Simulation summary

fluorinated monoclinic HfO₂(1̄11) surface (18.3 F/nm²), N atom (bonded to 2 C and Zr; one of 2 alike) of intact adsorbed Zr(NMe2)4, surface concentration Γ = 0.76 nm⁻² by r2SCAN ΔSCF on r2SCAN+rVV10 geometries (remark: not checked against measurements; the surface is metastable, as it has a lower form; a bond of the surface opens) => core-level N 1s binding-energy shift (relative to N bonded to 2 C and Zr in gaseous Zr(NMe2)4) 1.55 eV, initial-state part of the N 1s shift (relative to N bonded to 2 C and Zr in gaseous Zr(NMe2)4) 2.49 eV, final-state (screening) part of the N 1s shift (relative to N bonded to 2 C and Zr in gaseous Zr(NMe2)4) -0.94 eV